DFT results

monoclinic ZrO$_{2}$ [#14], Ti dopant on a Zr site (TiZr), charge +1, spin 1/2, about C1 symmetry, nucleus: Zr with 7 O at 2.04 to 2.26 Å, 2.26 Å from the atom with the most spin; DD-PBE0 on HSE06 geometries (remark: not checked against measurements; a lower, rearranged state exists); quadrupole coupling eQVzz/h of ⁹¹Zr -37.7 MHz
vacuum-separated Hf$_{0.5}$Zr$_{0.5}$O$_{2}$ (111) slab containing 5 cation layers and constructed from the monoclinic structure (space group P21/c), hafnium and zirconium occupying alternate planes, 3 HCl added to each face of the 49 Å² cell; r2SCAN+rVV10 (remark: not checked against measurements; sensitive to the arrangement of H); mean bond length of OH bound to 2 cations (at the face with the higher vacuum level) 2.11 Å; mean Bader charge of OH bound to 2 cations (at the face with the higher vacuum level) -0.67 e; mean bond length of OH bound to 3 cations (at the face with the higher vacuum level) 2.20 Å; mean Bader charge of OH bound to 3 cations (at the face with the higher vacuum level) -0.67 e
bare amorphous InGaZnO4, C atom (bonded to 2 H, C and Zn, and to Zn of the surface) of intact adsorbed ZnEt2, coverage 0.86 per nm²; HSE06 ΔSCF on r2SCAN+rVV10 geometries (remark: its lab check passed, but had no case like this; one small patch, and a learned potential made the glass; at best metastable, as a reacted form is lower); core-level C 1s binding energy (from the vacuum level of the adsorbate-free surface, calibrated to one measured line) 290.39 eV
amorphous SiO$_{2}$ with 4.1 OH/nm², reaction O-H* + Mo(cht)(CO)3 → O-Mo(CO)3(cht·H)* (Mo(cht)(CO)3 = tricarbonyl(cycloheptatriene)molybdenum) at a full inhibitor layer of trimethoxy(propyl)silane (bound by Si(nPr)(OMe)3 + H* → SiC5H13O2* + CH4O; 2.8 per nm²), less one molecule per cell,, cell footprint 1.45 nm², gas pressure set to 10 Pa; transition-state theory on optB88-vdW//r2SCAN+rVV10 (remark: not checked against measurements; an unconfirmed saddle; one patch of a glass that a learned potential made; the slab has a lower form; with estimated vibrations); log10 of the rate constant of the reaction from the adsorbed state in s⁻¹ (250 °C) -0.6
amorphous phase of In-Ga-Zn-O with 2:1:1 cation stoichiometry, In atom (bonded to 5 O; 2.75 Å from the defect) at an O vacancy (charge 0; the missing O was bonded to 3 In and 1 Ga; nearest metals In at 1.5 Å, In at 1.9 Å, Ga at 2.4 Å, In at 2.8 Å and Zn at 3.2 Å); HSE06 on r2SCAN geometries (remark: such values missed their lab check, which had only other elements; a learned potential made the glass; includes a lasting rearrangement of the glass); quadrupole coupling C_Q of ¹¹⁵In 159 MHz
amorphous phase of In-Ga-Zn-O with 2:1:3 cation stoichiometry, Zn atom (bonded to 4 O; 3.56 Å from the defect) at an O vacancy holding one H (charge +1; as H on metal; the missing O was bonded to 1 In and 2 Zn; nearest metals Zn at 2.0 Å, Zn at 2.2 Å, In at 2.5 Å, Zn at 3.0 Å and In at 3.1 Å); LAK on r2SCAN geometries (remark: such values missed their lab check; a learned potential made the glass); quadrupole coupling C_Q of ⁶⁷Zn 21.0 MHz
Ta in the core of a Σ7 (0001) twist GB in hexagonal close-packed Ru, on Ru sites, solute coverage 0.75 atoms/nm²; r2SCAN + Landauer transport (remark: this method missed its lab check on pure metals' clean boundaries; may not be converged); specific resistance added to the clean boundary's 0.010 fΩ m²; specific resistance 0.637 fΩ m²; mean electron reflection probability 51.8 %; Landauer conductance per area 0.8127 ×10¹⁵ S/m²
CNH$_{2}$* decomposition to CNH* + H* over Mo/N-terminated β-Mo$_{2}$N(001); harmonic transition-state theory on optB88-vdW//rev-vdW-DF2 (remark: the same calculation in rev-vdW-DF2 missed its lab check on barriers); log10 of the forward rate constant in s⁻¹ (200 °C) 1.0; log10 of the forward rate constant in s⁻¹ (300 °C) 3.2; log10 of the forward rate constant in s⁻¹ (400 °C) 4.8
oxygen vacancy (V_O) close to the interface between amorphous Al$_{2}$O$_{3}$ and amorphous InGaZn$_{4}$O$_{7}$, a-InGaZn$_{4}$O$_{7}$ side, 2.2 Å from interface 1, site with 4 Zn nearest neighbors; HSE06 (remark: one site in one model; a metastable level; the glass itself may hold the carrier; this method missed its lab check); transition level above valence band of amorphous InGaZn4O7 (+1/0) 1.64 eV; transition level below conduction band of amorphous InGaZn4O7 (+1/0) 0.84 eV; transition level above valence band of amorphous Al2O3 (+1/0) 1.43 eV; transition level below conduction band of amorphous Al2O3 (+1/0) 4.01 eV
amorphous phase of In-Ga-Zn-O with 5:1:3 cation stoichiometry, O atom (bonded to 2 In and 1 Ga at 1.83 to 2.38 Å), quenched, defect-free, sample ID 2; HSE06 on r2SCAN geometries (remark: such values missed their lab check; a learned potential made the glass); quadrupole coupling C_Q of ¹⁷O 4.74 MHz
gas-phase dissociation ZnEt2(OMe2)⁺ → ZnEt(OMe2) + C2H5⁺; ωB97M-V//ωB97X-D3(BJ) (remark: not checked against measurements); dissociation energy at 0 K 3.55 eV
diamond cubic Si [#227], Re interstitial (Re$_\text{i}$), charge -1, spin 1, about Td symmetry, nucleus: Si with 4 Si at 2.35 to 2.38 Å and 1 Re at 2.71 Å, 2.71 Å from the atom with the most spin, mean of 6 alike; DD-PBE0 on HSE06 geometries (remark: sensitive to the k-mesh); net spin on the atom (in its Voronoi cell) 0.016 electrons
tetragonal BaNi2As2 [I4/mmm], r2SCAN structure; LAK; product ρλ of resistivity and mean free path (constant mean free path, along a) 9.00 ×10⁻¹⁶ Ω m²; product ρλ of resistivity and mean free path (constant mean free path, along c) 30.4 ×10⁻¹⁶ Ω m²; product ρλ of resistivity and mean free path (constant mean free path, from the conductivity's mean over directions) 11.8 ×10⁻¹⁶ Ω m²
O(2×1)/Mo(110) with threefold-hollow adsorption at θ_O = 0.5, surface Mo atom (bonded to O and 10 Mo, and to O of the adsorbate; 1.1 Å below the adsorbate-free surface's top heavy atom; one of 2 alike) beside intact adsorbed OH, adsorbate coverage of 0.89 per nm²; r2SCAN+rVV10; bond length Mo-O 2.07 Å; shortest bond length Mo-Mo 2.60 Å; longest bond length Mo-Mo 3.24 Å; bond length Mo-O (to the adsorbate) 2.23 Å
amorphous phase of In-Ga-Zn-O with 3:1:1 cation stoichiometry, Ga atom (neighbours O at 1.80, 1.84, 1.88 and 1.88 Å; nearest metal Zn at 2.83 Å; 2.07 Å from the defect) at an O vacancy (charge +2; the missing O was bonded to 3 In and 1 Ga; nearest metals Ga at 2.1 Å, In at 2.5 Å, In at 2.5 Å, In at 2.7 Å and In at 3.3 Å); LAK on r2SCAN geometries (remark: such values missed their lab check; a learned potential made the glass); quadrupole coupling C_Q of ⁷¹Ga 32.8 MHz; field-gradient asymmetry η 0.30
amorphous indium-zinc oxide (1:5 In:Zn), O atom (bonded to 1 In and 3 Zn; 2.96 Å from the defect) (the higher in coupling of 2 such) at an O vacancy holding one H (charge +1; as H on metal; the missing O was bonded to 4 Zn; nearest metals Zn at 1.9 Å, Zn at 2.0 Å, Zn at 2.0 Å, Zn at 2.8 Å and Zn at 3.1 Å); r2SCAN (remark: such values missed their lab check; a learned potential made the glass); quadrupole coupling C_Q of ¹⁷O 2.72 MHz; field-gradient asymmetry η 0.42
gaseous W(CO)3(N2), name: tricarbonyl(dinitrogen)tungsten; binary-encounter-Bethe (BEB) theory on Hartree-Fock orbitals with an ωB97M-V threshold (remark: not checked against measurements; its ionization threshold is unsure; Hartree-Fock's electronic state may differ from DFT's); peak total electron-impact ionization cross section 16.5 Å²; electron energy at the peak of the ionization cross section 84 eV
H$_{2}$ adsorption complex on O-terminated TiN(111), with the O overlayer continuing the N sublattice at 1 ML and one third of its atoms bonded to H, associative (non-dissociative) adsorption at 1.08 nm⁻²; r2SCAN+rVV10 (remark: an idealized termination); deformation energy of the surface 0.00 eV; deformation energy of the adsorbate 0.00 eV; interaction energy of the deformed adsorbate and surface -0.08 eV; nonlocal dispersion term of the adsorption energy -0.04 eV; zero-point energy change on adsorption 0.06 eV; highest harmonic wavenumber of the adsorbate 4347 cm-1
borophosphosilicate glass (Si$_{28}$B$_{6}$P$_{4}$O$_{75}$, B:P:Si = 3:2:14), reaction Si-O + H2O → Si-OH + H-O of one molecule with one Si-O bond, IS, molecule beside a single 1.62 Å bond chosen for low E$_{TS}$, 4 O around the attacked Si and 2 Si around the leaving O, whose other bond lies at 144° to this one; r2SCAN+rVV10 (remark: the glass is a bond-switching model); distance from the attacked Si to the leaving O 1.62 Å; distance from the attacked Si to the molecule's O 3.73 Å; distance from the molecule's O to the transferred H 0.97 Å; distance from the leaving O to the transferred H 3.44 Å
wurtzite ZnO [#186], Cr dopant on a Zn site (CrZn), charge +2, spin 1, about C3v symmetry, nucleus: Cr with 4 O at 1.78 to 1.79 Å, part of the defect and with the most spin; PBEsol on HSE06 geometries (remark: not checked against measurements); quadrupole coupling eQVzz/h of ⁵³Cr -0.58 MHz
pristine α-Al$_{2}$O$_{3}$(0001), surface Al atom (bonded to 3 O, and to F of the adsorbate; 0.2 Å above the adsorbate-free surface's top heavy atom) beside intact adsorbed hexafluorobutadiene, adsorbate coverage of 0.73 per nm²; r2SCAN+rVV10; shortest bond length Al-O 1.70 Å; longest bond length Al-O 1.71 Å; bond length Al-F (to the adsorbate) 1.92 Å
amorphous gallium-zinc oxide (1:1 Ga:Zn), H atom (neighbours Zn at 1.65 Å (which has 3 O), Zn at 1.73 Å (3 O); nearest O at 2.50 and 2.78 Å) at an O vacancy holding one H (charge 0; as H on metal; the missing O was bonded to 1 Ga and 3 Zn; nearest metals Zn at 1.7 Å, Zn at 2.0 Å, Ga at 2.2 Å, Zn at 2.3 Å and Ga at 3.3 Å); HSE06 on r2SCAN geometries (remark: not checked against measurements; a learned potential made the glass; this form is never the stable one in HSE06); isotropic ¹H hyperfine coupling 6.7 MHz; principal ¹H hyperfine value (smallest in size) 5.4 MHz; principal ¹H hyperfine value (middle in size) 6.1 MHz; principal ¹H hyperfine value (largest in size) 8.6 MHz
subsurface interstitial B under the Al(111) surface, 2.0 B atoms/nm², most stable site up to 2.15 Å deep; RPBE on rescaled rev-vdW-DF2 geometries (remark: the same calculation in rev-vdW-DF2 missed its lab check on pure metals; reference state: a whole plane shifted sideways, so it may depend on the slab's size); energy relative to B on the surface -0.17 eV
Ru(acac) adsorbed on Al-terminated RuAl(100), acac: acetylacetonate; rev-vdW-DF2 (remark: this method missed its lab check); formation energy (against Ru(s), CH4(g), H2O(g) and H2(g)) 4.02 eV